DFT results

| compound | space group | functional | ΔH_f [eV per atom] |
|---|---|---|---|
| Cu6MgAl | Fm-3m, cubic | r2SCAN | -0.11 |